[PW6B95-D3(BJ)//ωB97X-D3(BJ)] the reactant complex of the gas-phase reaction Hf(N(CH3)2)3Cp + SiH3NHSiH3 → Hf(N(SiH3)2)(N(CH3)2)3 + CpH, singlet; second reactant: a molecular model of an imide bridge; surface modeled: silicon nitride (remark: not checked against measurements): enthalpy at 298 K with respect to the infinitely separated reactants = -34.4 kJ mol⁻¹
[RPBE//rev-vdW-DF2] the reaction Ti(N(CH3)2)3Cp(g) + 3 SiH3Cl(g) → TiSi2(s) + SiHCl3(g) + 3 CH3NCH2(g) + 5/2 C2H4(g) + 3 H2(g) (remark: this method missed its lab check, putting depositions too far uphill): ZPE-uncorrected reaction energy (electronic energies only) = 2.53 eV, thermodynamic driving force as ΔG of reaction at 200 °C, each gas at 1 bar = -1.50 eV, thermodynamic driving force as ΔG of reaction at 300 °C, each gas at 1 bar = -2.28 eV, thermodynamic driving force as ΔG of reaction at 400 °C, each gas at 1 bar = -3.05 eV
[rev-vdW-DF2] reaction Mo(C6H6)(CO)3* + O* → Mo(cyclo[CCHCHCHCHCH])(CO)3* + OH* on Mo(110) (remark: this method puts whole depositions too far uphill): Δ_rE for separately adsorbed species = 0.92 eV
[HSE06 (relaxed in HSE06)] interstitial O in amorphous In2O3, at a site where it rests at charge 0 as a peroxide ion, with O bonded to In at 2.13 Å, In at 2.32 Å, and O bonded to In at 2.18 Å, In at 2.20 Å, In at 2.47 Å, Fermi level at the conduction band minimum, against ½O2 (remark: a learned potential made the glass; not checked against measurements, and a related check on crystals missed; one site in one model): E_f (q = 0) = 1.19 eV, E_f (q = -1) = 0.08 eV, E_f (q = -2) = -0.81 eV
[ωB97X-D3(BJ)] ligand-exchange intermediate for MoO2I2(g) + BH3(g) → MoH(O)2I(g) + BH2I(g), singlet, both breaking and forming bonds present: r(B–I) for the bond made in the reaction = 2.29 Å, Mayer bond order of the B–I bond formed in the reaction = 0.77
[ωB97M-V//ωB97X-D3(BJ)] gas-phase elimination of an atomic chlorine anion from SiHCl2I⁻ to leave SiHClI (remark: not checked against measurements): D(0 K) = 2.00 eV
[HSE] monoclinic (P21/c) ZrO2 with Y on 12.5% of the cation sites and W on 6.25% of the cation sites, stress-free, one quasi-random Zr26Y4W2O64 cell (remark: not checked against measurements): shortest pseudocubic lattice parameter = 5.176 Å, intermediate pseudocubic lattice constant = 5.211 Å, longest pseudocubic lattice parameter = 5.352 Å
[HSE06+rVV10 on r2SCAN+rVV10 geometries] single Li atom on freestanding monolayer 1H-MoSe2 with an O_Se substitutional defect in the upper face (remark: the same calculation in r2SCAN+rVV10 missed its lab check): binding energy at the most stable site, relative to the free atom (positive = bound) = 2.21 eV, E_TS − E_free atom for penetration through the sheet = 1.26 eV, energy at the most stable site relative to an adatom on the pristine sheet = -0.58 eV, transition-state energy for passing through the sheet, relative to an adatom on the pristine sheet = 2.89 eV